DFT results

GFN1-xTB (tight binding) predicts that ordered Cd₀.₅Zn₀.₅Ga₂O₄ (F4̄3m) (+2.4% uniaxial deformation along [110], cell otherwise fixed) has an E(ε) − E(0) of 2.717 meV per atom and a uniaxial tensile stress (negative in compression) of 2.962 GPa.
PBE+D3(BJ) predicts that zirconium tungsten sulfide (ZrWS₄) (P6̄m2) (biaxially strained by -2% in the (0001) plane) has an E(ε) − E(0) of 12.80 meV per atom and a mean in-plane normal stress in the tension-positive convention of -5.183 GPa.
PET-OMat-S (machine-learned potential) predicts that ideal β-cristobalite GeO₂ (Fd3̄m) (biaxially strained by +1% in the (110) plane) has an E(ε) − E(0) of 2.246 meV per atom and a mean in-plane normal stress in the tension-positive convention of 1.682 GPa.
PET-OMat-S (machine-learned potential) gives Ti4GeSi7 (C2) (+1.2% uniaxial strain along [001]) an E(ε) − E(0) of 2.160 meV per atom and a uniaxial tensile stress (negative in compression) of 3.830 GPa.
LDA gives ordered MgSi₀.₅Ge₀.₅O₃ (R3) (biaxially strained by +1% in the (0001) plane) an E(ε) − E(0) of 2.672 meV per atom and a mean in-plane normal stress in the tension-positive convention of 5.068 GPa.
PET-MAD-S 1.6+D3(BJ) (machine-learned potential) predicts that ordered Mo₀.₅W₀.₅S₂ (P6̄m2) (biaxially strained by -2% in the (0001) plane) has an E(ε) − E(0) of 14.31 meV per atom and a mean in-plane normal stress in the tension-positive convention of -6.391 GPa.
PET-OMat-S (machine-learned potential) gives ordered Sn₀.₁Si₀.₄Ge₀.₅ (R3m) (biaxially strained by -0.5% in the (101̄0) plane) an E(ε) − E(0) of 0.534 meV per atom and a mean in-plane normal stress in the tension-positive convention of -0.739 GPa.
PBE predicts that Ba2ZrTiO6 (P4/mmm) (+2% biaxial strain in the (100) plane) has an E(ε) − E(0) of 10.31 meV per atom and a mean in-plane normal stress in the tension-positive convention of 5.893 GPa.
MACE-MPA-0 (machine-learned potential) predicts that ordered ScGe₀.₅Si₀.₅ (Amm2) (biaxially strained by +1% in the (001) plane) has an E(ε) − E(0) of 2.618 meV per atom and a mean in-plane normal stress in the tension-positive convention of 2.206 GPa.
r2SCAN predicts that calcium silver arsenide (CaAgAs) (P6₃/mmc) (+3% uniaxial deformation along [112̄0], cell otherwise fixed) has an E(ε) − E(0) of 7.790 meV per atom and a uniaxial tensile stress (negative in compression) of 3.696 GPa.
PET-MAD-S 1.6 (machine-learned potential) predicts that intermetallic CuAuSn (I4/mmm) (-4.5% biaxial (110) strain at constant perpendicular cell length) has an E(ε) − E(0) of 61.28 meV per atom and a mean in-plane normal stress in the tension-positive convention of -13.91 GPa.
LDA predicts that GeGa₂Te₄ (R3̄m) (biaxially strained by +1.6% in the (0001) plane) (remark: doubtful) has an E(ε) − E(0) of 3.806 meV per atom.
PBEsol predicts that cubic BaTiO3 (Pm-3m) (-3% biaxial strain in the (110) plane) has an E(ε) − E(0) of 29.97 meV per atom and a mean in-plane normal stress in the tension-positive convention of -13.02 GPa.
PBEsol predicts that ordered Cd₀.₅Hg₀.₅S₀.₂₅Te₀.₇₅ (Pm) (biaxially strained by +1.2% in the (100) plane) has an E(ε) − E(0) of 1.132 meV per atom and a mean in-plane normal stress in the tension-positive convention of 0.454 GPa.
PW91 predicts that intermetallic NbBi (I4₁md) (biaxially strained by -1.6% in the (001) plane) has an E(ε) − E(0) of 5.689 meV per atom and a mean in-plane normal stress in the tension-positive convention of -2.141 GPa.
MACE-MPA-0 (machine-learned potential) gives intermetallic TiCo₂Ni (P4/mmm) (+1.6% biaxial (100) strain at constant perpendicular cell length) an E(ε) − E(0) of 8.682 meV per atom and a mean in-plane normal stress in the tension-positive convention of 7.055 GPa.